{"formula": "Ta2Mo4B3C", "sg": "Amm2", "xc": "DFT (PBEsol)", "ΔEf [eV atom⁻¹]": -0.31}
{"formula": "AgLiMnAsTe4", "sg": "I-4", "xc": "TM", "remark": "doubtful: it includes the strain energy of another functional's geometry", "ΔEf [eV atom⁻¹]": -0.11}